Calculated properties

We ran TASK on r2SCAN geometries on InAlP2 (P-4m2) with 3.12% S substitution for P (6.8×10²⁰ cm⁻³) (ordered alloy, periodic array of neutral dopants, at the undoped r2SCAN lattice, no spin-orbit coupling) (remark: the same calculation in HSE06 missed its lab check; the sampled k-points may miss some valleys) and found that its Drude effective mass of the pure host with as many conduction electrons on a homogeneous positive background is 0.472 mₑ and its intraband plasma frequency of the pure host at equal electron doping with a homogeneous neutralizing background is 1.41 eV.
When SiGe (F-43m) with Be on 6.25% of the Ge sites (1.5×10²¹ cm⁻³) (ordered alloy, periodic array of neutral dopants, at the undoped r2SCAN lattice, no spin-orbit coupling) is calculated with TASK on r2SCAN geometries (remark: the same calculation in HSE06 missed its lab check), the optical effective mass m*_opt (undoped host, rigid bands, same hole concentration) is 0.364 mₑ and the unscreened free-carrier plasma energy from rigid emptying of the undoped host's valence bands to the same hole concentration is 3.33 eV.
When GaP (F-43m) with Se on 6.25% of the P sites (1.5×10²¹ cm⁻³) (periodic array of neutral dopants, at the undoped r2SCAN lattice, no spin-orbit coupling) is calculated with r²SCAN (remark: the same calculation in HSE06 missed its lab check), the optical effective mass m*_opt from rigidly filling the undoped host's conduction band with as many electrons is 0.402 mₑ and the unscreened plasma energy E_p for an equal density of conduction electrons in the frozen band structure of the undoped crystal is 2.30 eV.
We ran TASK on r2SCAN+rVV10 geometries on Se-site-doped 2H-WSe2 (P63/mmc) with an atomic ratio Sb/(Se + Sb) of 1% (3.2×10²⁰ cm⁻³) (bulk layered crystal, periodic array of neutral dopants, at the undoped r2SCAN+rVV10 lattice, no spin-orbit coupling) (remark: the same calculation in HSE06 missed its lab check; the sampled k-points may miss some valleys) and found that its optical effective mass of the undoped host with the same number of holes in a jellium background is 0.820 mₑ and its unscreened free-carrier plasma energy of the dopant-free host under p-type jellium doping to the same carrier concentration is 0.736 eV.
When Mo-site-doped 2H-MoSe2 (P63/mmc) with an atomic ratio V/(Mo + V) of 4.17% (6.7×10²⁰ cm⁻³) (bulk layered crystal, periodic array of neutral dopants, at the undoped r2SCAN+rVV10 lattice, no spin-orbit coupling) is calculated with TASK on r2SCAN+rVV10 geometries (remark: the same calculation in HSE06 missed its lab check), the optical effective mass m*_opt (undoped host, rigid bands, same hole concentration) is 0.949 mₑ and the unscreened free-carrier plasma energy from rigid emptying of the undoped host's valence bands to the same hole concentration is 0.989 eV.
When AlAs (F-43m) with Zn on 6.25% of the Al sites (1.4×10²¹ cm⁻³) (periodic array of neutral dopants, at the undoped r2SCAN lattice, no spin-orbit coupling) is calculated with HSE06 on r2SCAN geometries (remark: this method missed its lab check), the optical effective mass m*_opt (undoped host, rigid bands, same hole concentration) is 0.554 mₑ and the unscreened free-carrier plasma energy from rigid emptying of the undoped host's valence bands to the same hole concentration is 1.84 eV.
When lanthanum-doped cubic SrTiO3 (space group Pm-3m), 3.7% Sr-site substitution, 6.2×10²⁰ cm⁻³ (periodic array of neutral dopants, at the undoped r2SCAN lattice, no spin-orbit coupling) is calculated with r²SCAN (remark: the same calculation in HSE06 missed its lab check; forms that distort the whole host were lower), the optical effective mass m*_opt from rigidly filling the undoped host's conduction band with as many electrons is 0.714 mₑ and the unscreened plasma energy E_p for an equal density of conduction electrons in the frozen band structure of the undoped crystal is 1.10 eV.
When InAlP2 (P-4m2) with 3.12% Se substitution for P (6.8×10²⁰ cm⁻³) (ordered alloy, periodic array of neutral dopants, at the undoped r2SCAN lattice, no spin-orbit coupling) is calculated with LAK on r2SCAN geometries (remark: the same calculation in HSE06 missed its lab check), the optical effective mass m*_opt from rigidly filling the undoped host's conduction band with as many electrons is 0.462 mₑ and the unscreened plasma energy E_p for an equal density of conduction electrons in the frozen band structure of the undoped crystal is 1.43 eV.
We ran TASK on r2SCAN geometries on InAlP2 (P-4m2) with Si on 6.25% of the In sites (6.8×10²⁰ cm⁻³) (ordered alloy, periodic array of neutral dopants, at the undoped r2SCAN lattice, no spin-orbit coupling) (remark: the same calculation in HSE06 missed its lab check) and found that its optical effective mass m*_opt from rigidly filling the undoped host's conduction band with as many electrons is 0.470 mₑ and its unscreened plasma energy E_p for an equal density of conduction electrons in the frozen band structure of the undoped crystal is 1.41 eV.
When BAs:Si (F-43m, [Si] = 2.3×10²¹ cm⁻³, 6.25% of the B sublattice) (periodic array of neutral dopants, at the undoped r2SCAN lattice, no spin-orbit coupling) is calculated with LAK on r2SCAN geometries (remark: the same calculation in HSE06 missed its lab check), the optical effective mass m*_opt from rigidly filling the undoped host's conduction band with as many electrons is 0.419 mₑ and the unscreened plasma energy E_p for an equal density of conduction electrons in the frozen band structure of the undoped crystal is 2.74 eV.
When 2H-MoTe2 (P63/mmc) with Sb on 2.08% of the Te sites (5.4×10²⁰ cm⁻³) (bulk layered crystal, periodic array of neutral dopants, at the undoped r2SCAN+rVV10 lattice, no spin-orbit coupling) is calculated with HSE06 on r2SCAN+rVV10 geometries (remark: this method missed its lab check), the optical effective mass m*_opt (undoped host, rigid bands, same hole concentration) is 1.12 mₑ and the unscreened free-carrier plasma energy from rigid emptying of the undoped host's valence bands to the same hole concentration is 0.814 eV.
When the F-43m AlAs host with carbon incorporated at 1.56% of the arsenic lattice positions (3.4×10²⁰ cm⁻³) (periodic array of neutral dopants, at the undoped r2SCAN lattice, no spin-orbit coupling) is calculated with TASK on r2SCAN geometries (remark: the same calculation in HSE06 missed its lab check), the optical effective mass m*_opt (undoped host, rigid bands, same hole concentration) is 0.539 mₑ and the unscreened free-carrier plasma energy from rigid emptying of the undoped host's valence bands to the same hole concentration is 0.934 eV.
We ran TASK on r2SCAN geometries on the F-43m SiGe host with beryllium incorporated at 3.12% of the silicon lattice positions (7.3×10²⁰ cm⁻³) (ordered alloy, periodic array of neutral dopants, at the undoped r2SCAN lattice, no spin-orbit coupling) (remark: the same calculation in HSE06 missed its lab check) and found that its optical effective mass m*_opt (undoped host, rigid bands, same hole concentration) is 0.321 mₑ and its unscreened free-carrier plasma energy from rigid emptying of the undoped host's valence bands to the same hole concentration is 2.51 eV.
When the F-43m BAs host with magnesium incorporated at 1.56% of the boron lattice positions (5.7×10²⁰ cm⁻³) (periodic array of neutral dopants, at the undoped r2SCAN lattice, no spin-orbit coupling) is calculated with r²SCAN (remark: the same calculation in HSE06 missed its lab check), the optical effective mass m*_opt (undoped host, rigid bands, same hole concentration) is 0.327 mₑ and the unscreened free-carrier plasma energy from rigid emptying of the undoped host's valence bands to the same hole concentration is 1.55 eV.
We ran r²SCAN on AlSb:Cd (F-43m, [Cd] = 1.1×10²¹ cm⁻³, 6.25% of the Al sublattice) (periodic array of neutral dopants, at the undoped r2SCAN+rVV10 lattice, no spin-orbit coupling) (remark: the same calculation in HSE06 missed its lab check) and found that its optical effective mass m*_opt (undoped host, rigid bands, same hole concentration) is 0.443 mₑ and its unscreened free-carrier plasma energy from rigid emptying of the undoped host's valence bands to the same hole concentration is 1.83 eV.
When anatase TiO2 (I41/amd) with Ta on 3.12% of the Ti sites (9.1×10²⁰ cm⁻³) (periodic array of neutral dopants, at the undoped r2SCAN lattice, no spin-orbit coupling) is calculated with LAK on r2SCAN geometries (remark: the same calculation in HSE06 missed its lab check), the optical effective mass m*_opt from rigidly filling the undoped host's conduction band with as many electrons is 0.905 mₑ and the unscreened plasma energy E_p for an equal density of conduction electrons in the frozen band structure of the undoped crystal is 1.18 eV.
When AlSb:Te (F-43m, [Te] = 1.1×10²¹ cm⁻³, 6.25% of the Sb sublattice) (periodic array of neutral dopants, at the undoped r2SCAN+rVV10 lattice, no spin-orbit coupling) is calculated with HSE06 on r2SCAN geometries (remark: this method missed its lab check; the sampled k-points may miss some valleys), the Drude effective mass of the pure host with as many conduction electrons on a homogeneous positive background is 0.381 mₑ and the intraband plasma frequency of the pure host at equal electron doping with a homogeneous neutralizing background is 1.97 eV.
When GaP:Si (F-43m, [Si] = 1.5×10²¹ cm⁻³, 6.25% of the P sublattice) (periodic array of neutral dopants, at the undoped r2SCAN lattice, no spin-orbit coupling) is calculated with HSE06 on r2SCAN geometries (remark: this method missed its lab check), the optical effective mass m*_opt (undoped host, rigid bands, same hole concentration) is 0.475 mₑ and the unscreened free-carrier plasma energy from rigid emptying of the undoped host's valence bands to the same hole concentration is 2.12 eV.
We ran HSE06 on r2SCAN+rVV10 geometries on Cl-doped 2H-WS2 (P63/mmc, 6.25% of S sites substituted, 2.3×10²¹ cm⁻³) (bulk layered crystal, periodic array of neutral dopants, at the undoped r2SCAN+rVV10 lattice, site symmetry 3m, no spin-orbit coupling) (remark: this method missed its lab check; another form is close in energy, and other methods may prefer it; the sampled k-points may miss some valleys) and found that its Drude effective mass of the pure host with as many conduction electrons on a homogeneous positive background is 0.582 mₑ and its intraband plasma frequency of the pure host at equal electron doping with a homogeneous neutralizing background is 2.33 eV.
When heavily B-doped Si3Ge (P-4m2) with 0.521% substitution on the Si sublattice (1.9×10²⁰ cm⁻³) (ordered alloy, periodic array of neutral dopants, site beside 4 Si, at the undoped r2SCAN lattice, site symmetry -42m, no spin-orbit coupling) is calculated with r²SCAN (remark: the same calculation in HSE06 missed its lab check; another form is close in energy, and other methods may prefer it), the optical effective mass m*_opt (undoped host, rigid bands, same hole concentration) is 0.315 mₑ and the unscreened free-carrier plasma energy from rigid emptying of the undoped host's valence bands to the same hole concentration is 0.908 eV.
When BAs:Te (F-43m, [Te] = 2.3×10²¹ cm⁻³, 6.25% of the As sublattice) (periodic array of neutral dopants, at the undoped r2SCAN lattice, no spin-orbit coupling) is calculated with HSE06 on r2SCAN geometries (remark: this method missed its lab check), the optical effective mass m*_opt from rigidly filling the undoped host's conduction band with as many electrons is 0.392 mₑ and the unscreened plasma energy E_p for an equal density of conduction electrons in the frozen band structure of the undoped crystal is 2.83 eV.
We ran TASK on r2SCAN geometries on Si3Ge (P-4m2) with Tl on 3.12% of the Ge sites (3.8×10²⁰ cm⁻³) (ordered alloy, periodic array of neutral dopants, at the undoped r2SCAN lattice, no spin-orbit coupling) (remark: the same calculation in HSE06 missed its lab check) and found that its optical effective mass m*_opt (undoped host, rigid bands, same hole concentration) is 0.295 mₑ and its unscreened free-carrier plasma energy from rigid emptying of the undoped host's valence bands to the same hole concentration is 1.33 eV.
We ran HSE06 on r2SCAN geometries on SiGe:Zn (F-43m, [Zn] = 1.5×10²¹ cm⁻³, 6.25% of the Si sublattice) (ordered alloy, periodic array of neutral dopants, at the undoped r2SCAN lattice, no spin-orbit coupling) (remark: this method missed its lab check) and found that its optical effective mass m*_opt (undoped host, rigid bands, same hole concentration) is 0.388 mₑ and its unscreened free-carrier plasma energy from rigid emptying of the undoped host's valence bands to the same hole concentration is 3.23 eV.
When heavily Si-doped InAlP2 (P-4m2) with 3.12% substitution on the In sublattice (3.4×10²⁰ cm⁻³) (ordered alloy, periodic array of neutral dopants, at the undoped r2SCAN lattice, no spin-orbit coupling) is calculated with LAK on r2SCAN geometries (remark: the same calculation in HSE06 missed its lab check; the sampled k-points may miss some valleys), the Drude effective mass of the pure host with as many conduction electrons on a homogeneous positive background is 0.453 mₑ and the intraband plasma frequency of the pure host at equal electron doping with a homogeneous neutralizing background is 1.02 eV.